First-principles data

rev-vdW-DF2 run on reaction SiH2Cl2* → SiH2Cl* + Cl* on Si-terminated PtSi(011) (axes b < a < c) precovered with 6.3 Cl per nm², in-plane cell area 1.58 nm² (remark: the barrier may be too high, as the path starts above the reactants' lowest state; the surface itself rearranges; the layer rearranges into a higher form than its reference, and a lower one may exist) finished: stretched Cl-Si bond length in the TS geometry (bond breaking) = 2.48 Å, imaginary frequency of the transition state (magnitude, rigid slab) = 118 1/cm, Q_ads^TS (Bader, net) = -0.19 e, ΔZPE‡ (forward) = -0.09 eV